According to our DFT code (rVV10), the ZIF built from Be nodes and 2-CH₃ linkers containing H in positions 4 and 5 has a stiffness under uniform strain of 15.0 GPa, a refractive index of 1.427 and a low-frequency dielectric constant of 2.24.
According to VASP (r2SCAN), Si with 1×10¹³ cm⁻³ Al at +0.6% strain has a dopant ionization energy of 37.5 meV and an rms radial extent of 2.80 nm.
At the r2SCAN+D4 level, W₂Li₂O₇ (space group I4/mmm) shows a formation energy per atom of -2.23 eV atom⁻¹.
At the r2SCAN level, AlV₃N (space group Cmcm) shows a density of 5.40 g/cc, a cohesive energy of 5.21 eV atom⁻¹ and a N(EF) of 0.707 per eV per atom.
According to PBE, the Rh(100) surface at 520 K under an incident Rh flux of 0.03 ML/s has a diffusion barrier on the terrace of 0.912 eV and an activation energy for step descent of 1.21 eV.
According to our DFT code (PBEsol), Si: the Si(001) surface with 1 Sb, 1 Si and 3 H added, structure 99758d has an energy relative to the initial configuration of -1.66 eV.
At the r2SCAN+rVV10 level, Sc₂GeBr₂ (space group R3̄m) shows an atomic volume of 24.6 Å3/atom.
At the DFT code (r2SCAN) level, WS2, doped with 10^20.32 cm⁻³ Nb, grown at 1050 °C with anion share 0.6 and 10^−3.5 bar of hydrogen, annealed at 600 °C (remark: hydrogen from H2 or its compound with the anion, whichever gives it the lower chemical potential) shows a log10 hole carrier concentration (cm-3) of 20.32, a thermal ionisation energy of the acceptor of 0.110 eV, a log₁₀ of the solute saturation concentration in cm⁻³ of 20.72 and a solute supersaturation Δμ of -0.272 eV.